Simulation summary

monoclinic Al2Cu2SeS3 (#6)
functional: HSE06
remark: doubtful: it includes the strain energy of another functional's geometry
energy relative to the composition-weighted average of CuAlSe2 and CuAlS2 in their P42/m forms: 0.897 meV/atom